Task: estimate the PET-MAD-S 1.6 (machine-learned potential) result for a (001)-oriented surface of Ti$_{2}$IrRh (Cmcm) (6.4 Å film).
Answer: E$_{surf}$ 2.41 J/m^2

Q: What does DFT (r2SCAN) give for a (110)-oriented surface of ordered Ba$_{0.8}$Sr$_{0.2}$Zn (P4/mmm) (11.2 Å film)?
A: The E$_{surf}$ is 0.48 J/m^2.

Task: estimate the DFT (LDA) result for the (11-20) surface of MgSc2Se (R-3m) (3.6 Å film) (remark: doubtful: it includes the strain energy of another functional's geometry).
Answer: E$_{surf}$ 1.10 J/m^2

Q: What does DFT (r2SCAN) give for a (11$\bar{2}$0)-oriented surface of CsTlO$_{2}$ (R$\bar{3}$m) (5.3 Å film)?
A: The E$_{surf}$ is 0.32 J/m^2.

Q: What does MACE-MPA-0 (machine-learned potential) give for a (101)-oriented surface of Fe$_{6}$Co$_{2}$N (I4/mmm) (4.1 Å film)?
A: The E$_{surf}$ is 2.44 J/m^2.

Task: estimate the DFT (LDA) result for the (100) surface of PtNi2 (C2/m) (15.4 Å film) (remark: doubtful: it includes the strain energy of another functional's geometry).
Answer: E$_{surf}$ 3.18 J/m^2

Task: estimate the PET-OMAD-S (machine-learned potential) result for a (111)-oriented surface of bcc Sr (13.5 Å film).
Answer: E$_{surf}$ 0.38 J/m^2

Q: What does MACE-MPA-0 (machine-learned potential) give for the (111) surface of Rh6Al2B (Fm-3m) (9.0 Å film)?
A: The E$_{surf}$ is 1.96 J/m^2.